{"formula": "ZrSi/Si(111) interface, with Al segregated at the interface", "xc": "r²SCAN", "interfacial energy [J m-2]": 0.87}
{"formula": "MgCu2/AlGaN2(0001) interface", "xc": "r²SCAN", "interfacial energy [J m-2]": 1.24}
{"formula": "Ni3Si/Si(001) interface, with Ir segregated at the interface", "xc": "r²SCAN", "interfacial energy [J m-2]": 0.38}
{"formula": "NbAl3/F-terminated diamond(110) interface", "xc": "r²SCAN", "interfacial energy [J m-2]": -3.57}
{"formula": "PtIn2/GaN(0001) interface", "xc": "r²SCAN", "interfacial energy [J m-2]": 1.69}
{"formula": "TaPt2/InAlP2(001) interface", "xc": "r²SCAN", "interfacial energy [J m-2]": 1.00}
{"formula": "TiGe2/ZnS(001) interface", "xc": "r²SCAN", "interfacial energy [J m-2]": 0.60}
{"formula": "Pt2Si/diamond(111) interface", "xc": "r²SCAN", "interfacial energy [J m-2]": 2.99}
{"formula": "Nb3Ga on 6H-SiC(000-1)", "xc": "r²SCAN", "interfacial energy [J m-2]": 1.43}
{"formula": "La/β-Ga2O3(001) interface", "xc": "r²SCAN", "interfacial energy [J m-2]": -5.18}
{"formula": "Be/CdTe(001) interface", "xc": "r²SCAN", "interfacial energy [J m-2]": 1.52}
{"formula": "ReSi/Si(110) interface, with Sr segregated at the interface", "xc": "r²SCAN", "interfacial energy [J m-2]": 1.17}
{"formula": "GdSi/Si(001) interface, with Ag segregated at the interface", "xc": "r²SCAN", "interfacial energy [J m-2]": 0.78}
{"formula": "V2B3 on SiGe(001)", "xc": "r²SCAN", "interfacial energy [J m-2]": 1.84}
{"formula": "Au3In/c-BN(110) interface", "xc": "r²SCAN", "interfacial energy [J m-2]": 3.44}
{"formula": "TiSi/In2AsP(110) interface", "xc": "r²SCAN", "interfacial energy [J m-2]": 0.64}